Ag2ErGdS4 (#35)
functional: r²SCAN
total magnetization excluding the 4f moments of erbium: 0.00 μB per formula unit